When CsAgV2Cl8 (P-3) is calculated with r2SCAN+U+rVV10, the E_f is -1.43 eV per atom. We ran r²SCAN on Ba3Zn2In4 (C2/m) and found that its nearest-neighbour bond length d(Zn–In) is 2.90 Å and its nearest-neighbour bond length d(Ba–In) is 3.41 Å. When Sn2(BF4)F3 (Pnma) is calculated with r2SCAN+rVV10, the band gap pressure coefficient is -54.2 meV/GPa, the calculated dE_g/d ln V is 1.05 eV, the calculated hydrostatic deformation potential of the lowest direct gap (dE/d ln V) is 0.92 eV and the modulus of hydrostatic compression is 19.3 GPa. When Na2CaNpCl8 (P2/m) is calculated with r2SCAN+rVV10, the valence-band hole effective mass at an angle of 5° to a is 9.9 m₀, the m_h* along b is 19 m₀ and the effective mass of holes at 5° to the ab-plane normal is 26 m₀.